## gas-phase dissociation AlCl2(OEt) → AlCl(OEt) + Cl
PBE0-D3(BJ)//ωB97X-D3(BJ) results
remark: not checked against measurements
bond cleavage energy at 0 K: 4.90 eV

## gas-phase dissociation Fe(CO)4(SMe2) → Fe(CO)4 + Me2S
B2GP-PLYP-D3(BJ)//ωB97X-D3(BJ) results
remark: not checked against measurements; the double hybrid and the other functionals disagree; a ground state's spin is unsure; spin-contaminated
bond cleavage energy at 0 K: 2.83 eV

## gas-phase dissociation BMeBr → BMe + Br
PBE0-D3(BJ)//ωB97X-D3(BJ) results
remark: not checked against measurements
bond cleavage energy at 0 K: 3.60 eV

## the gas-phase dissociation PhSH → C6H5S (SMILES [S]c1ccccc1) + H, parent molecule: benzenethiol
B2GP-PLYP-D3(BJ)//ωB97X-D3(BJ) results
remark: not checked against measurements
bond cleavage energy at 0 K: 3.37 eV

## gas-phase dissociation In(C5Me5)Me2 → In(C5Me5)Me + CH3
r2SCAN-D4//ωB97X-D3(BJ) results
remark: not checked against measurements
bond cleavage energy at 0 K: 2.14 eV

## gas-phase bond fission of IrF3Cl yielding IrF3 + Cl
ωB97M-V//ωB97X-D3(BJ) results
remark: not checked against measurements
bond cleavage energy at 0 K: 2.78 eV

## the gas-phase dissociation GeH3(NiPr2) → GeH2(NiPr2) + H
PBE0-D3(BJ)//ωB97X-D3(BJ) results
remark: not checked against measurements
bond cleavage energy at 0 K: 3.17 eV

## the gas-phase dissociation Ir(CO)(N2) → Ir(CO) + N2
PBE0-D3(BJ)//ωB97X-D3(BJ) results
remark: not checked against measurements
bond cleavage energy at 0 K: 1.22 eV

## loss of OH from Bi(OH)3 to give Bi(OH)2 in the gas phase
B2GP-PLYP-D3(BJ)//ωB97X-D3(BJ) results
remark: not checked against measurements
bond cleavage energy at 0 K: 3.37 eV

## gas-phase dissociation BF3(SMe2) → BF3 + Me2S
PBE0-D3(BJ)//ωB97X-D3(BJ) results
remark: not checked against measurements
bond cleavage energy at 0 K: 0.47 eV

## gas-phase dissociation MoCp(CO) → MoCp + CO
B2GP-PLYP-D3(BJ)//ωB97X-D3(BJ) results
remark: not checked against measurements; a ground state's spin is unsure; spin-contaminated
bond cleavage energy at 0 K: 2.52 eV

## gas-phase dissociation InMe(nPr) → InMe + nPr
ωB97M-V//ωB97X-D3(BJ) results
remark: not checked against measurements
bond cleavage energy at 0 K: 0.93 eV

## the gas-phase dissociation GeH3(NH2) → GeH2(NH2) + H
PBE0-D3(BJ)//ωB97X-D3(BJ) results
remark: not checked against measurements
bond cleavage energy at 0 K: 3.28 eV

## gas-phase dissociation InMe2(CH2Ph) → InMe(CH2Ph) + CH3
B2GP-PLYP-D3(BJ)//ωB97X-D3(BJ) results
remark: not checked against measurements
bond cleavage energy at 0 K: 2.58 eV

## gas-phase dissociation Sn(NHMe)(NEtMe) → Sn(NEtMe) + NHMe
ωB97M-V//ωB97X-D3(BJ) results
remark: not checked against measurements
bond cleavage energy at 0 K: 2.89 eV

## the gas-phase dissociation CF2ClCF2Cl → CF2Cl + CF2Cl, parent molecule: 1,2-dichlorotetrafluoroethane
r2SCAN-D4//ωB97X-D3(BJ) results
remark: not checked against measurements
bond cleavage energy at 0 K: 3.40 eV

## the gas-phase dissociation ReI2 → ReI + I
PBE0-D3(BJ)//ωB97X-D3(BJ) results
remark: not checked against measurements; a ground state's spin is unsure
bond cleavage energy at 0 K: 3.48 eV

## gas-phase dissociation dmamp → CH2NMe2 + Me2CO, parent molecule: 1-dimethylamino-2-methyl-2-propoxyl radical
B2GP-PLYP-D3(BJ)//ωB97X-D3(BJ) results
remark: not checked against measurements
bond cleavage energy at 0 K: -0.45 eV

## gas-phase bond fission of HfF2Cl yielding HfFCl + F
CCSD(T)//ωB97X-D3(BJ) results
remark: not checked against measurements; spin-contaminated
bond cleavage energy at 0 K: 6.74 eV

## loss of OH from SiF(OH)2 to give SiF(OH) in the gas phase
CCSD(T)//ωB97X-D3(BJ) results
remark: not checked against measurements
bond cleavage energy at 0 K: 3.38 eV

## gas-phase bond fission of AsOCl3 yielding AsOCl2 + Cl
CCSD(T)//ωB97X-D3(BJ) results
remark: not checked against measurements
bond cleavage energy at 0 K: 2.94 eV

## gas-phase dissociation GeMeI2 → GeI2 + CH3
ωB97M-V//ωB97X-D3(BJ) results
remark: not checked against measurements
bond cleavage energy at 0 K: 1.42 eV

## gas-phase dissociation FeMe → Fe + CH3
B2GP-PLYP-D3(BJ)//ωB97X-D3(BJ) results
remark: not checked against measurements; spin-contaminated
bond cleavage energy at 0 K: 1.46 eV

## loss of CO from RuH2(CO) to give RuH2 in the gas phase
r2SCAN-D4//ωB97X-D3(BJ) results
remark: not checked against measurements
bond cleavage energy at 0 K: 2.83 eV